## V2O5 (I213, No. 199)
r2SCAN+U results
theoretical electronic band gap: 3.3 eV
measured: V2O5 (Pmmn): band gap = 2.1 eV

## Fe2La2O3Te2 (I4/mmm, No. 139)
r2SCAN results
theoretical electronic band gap: 0.7 eV

## β-CuI (P-3m1, No. 164)
HSE06 results
theoretical electronic band gap: 3.0 eV
measured: CuI (zincblende, F-43m): band gap = 3.1 eV

## YLa2Cl9 (P63, No. 173)
HSE06 results
theoretical electronic band gap: 6.2 eV